Computed values

Within DFT (r2SCAN), orthorhombic CuHgInTe3 in C2221, no. 20 is found to have a MFP below which phonons contribute 50% of κ_lat at 300 K (r²SCAN, BTE) of 40.3 nm and a proportion of the scattering of heat-conducting phonons due to four-phonon processes at 300 K with the r²SCAN meta-GGA of 27 %.